With r2SCAN meta-GGA, we obtain for Y2Rh5AgGe2 (space group P4/mbm) a Fermi-level DOS projected onto Y 4d orbitals (per eV per Y atom) of 0.30, a Fermi-level DOS projected onto Rh 4d orbitals (per eV per Rh atom) of 0.43, a Fermi-level DOS projected onto Ag 4d orbitals (per eV per Ag atom) of 0.045, a Fermi-level DOS projected onto Ge 4s orbitals (per eV per Ge atom) of 0.030 and a Fermi-level DOS projected onto Ge 4p orbitals (per eV per Ge atom) of 0.23. Calculations on Ca5La (space group Amm2) with r2SCAN meta-GGA yield a Fermi-level DOS projected onto Ca 3d orbitals (per eV per Ca atom) of 0.44, a Fermi-level DOS projected onto La 5d orbitals (per eV per La atom) of 1.46 and a Fermi-level DOS projected onto La 4f orbitals (per eV per La atom) of 0.074. Calculations on Pd3Bi (space group I4/mmm) with r2SCAN meta-GGA yield a Fermi-level DOS projected onto Pd 4d orbitals (per eV per Pd atom) of 0.26, a Fermi-level DOS projected onto Bi 6s orbitals (per eV per Bi atom) of 0.044 and a Fermi-level DOS projected onto Bi 6p orbitals (per eV per Bi atom) of 0.38. Calculations on Ti5Mn4Al (space group P4/mmm) with r2SCAN meta-GGA yield a Fermi-level DOS projected onto Ti 3d orbitals (per eV per Ti atom) of 0.53, a Fermi-level DOS projected onto Mn 3d orbitals (per eV per Mn atom) of 0.72 and a Fermi-level DOS projected onto Al 3p orbitals (per eV per Al atom) of 0.20.